First-principles data

hexagonal TiRuP(101̄0) surface (space group No. 189), 10.7-Å-thick slab
functional: r2SCAN+SOC
DOS near EF (about ±0.2 eV): 0.701 states/eV per atom

trigonal CsRbPtC₂(112̄0) surface (space group No. 156), 8.2-Å-thick slab
functional: HSE06
average nearest-neighbor distance: 2.119 Å
geometric slab thickness excluding atomic radii: 5.825 Å
shortest nearest-neighbor distance: 1.259 Å

monoclinic InGa₆PN₃Sb₃ (space group No. 8)
functional: PET-OMat-S (machine-learned potential)
remark: doubtful: the cell and its end members may not have kept one structure
enthalpy of mixing ΔH_mix from the Cm end members InGa₆P₄Sb₃ and InGa₆N₄Sb₃: 56.74 meV per atom

tetragonal K₂NaNbSe₄ (space group No. 121)
functional: TASK
electron effective mass m*: 1.07 m_e

tetragonal Y₈Cu₃Au₃Zn₂ (space group No. 139)
functional: MACE-MPA-0 (machine-learned potential)
V/N: 22.6 Å3/atom

tetragonal V₄Pt₅Au(101) surface (space group No. 123), 10.7-Å-thick slab
functional: r2SCAN
remark: doubtful
magnetic moment per atom: 0.29 Bohr magnetons per atom

MgAs₂, (001) film, thickness ≈ 8 Å, Sb substituted for the outermost As
functional: HISS
EA: 3.20 eV

HfPtPd2 (space group Cmcm)
functional: r2SCAN+SOC
DOS near EF (about ±0.4 eV): 0.266 states/eV per atom